Calculations on monoclinic GaAlAsN (Cm) with GGA-PBEsol yield an energy relative to the composition-weighted average of GaAlN2 and GaAlAs2 in their P3m1 forms of 158.0 meV atom⁻¹.